a free-standing (112) film of 10 cation layers cut from tetragonal (P42/nmc) ZrO2, indexed on a 3.6 × 3.6 × 5.2 Å cell, bare by one-shot HSE06 on r2SCAN+rVV10 orbitals and geometries (remark: not checked against measurements; it may have no barrier to the lower form; only metastable) => surface energy per unit area (mean of both faces) 1.53 J m⁻², excess energy over the monoclinic bulk crystal (space group P21/c) 450.8 meV per cation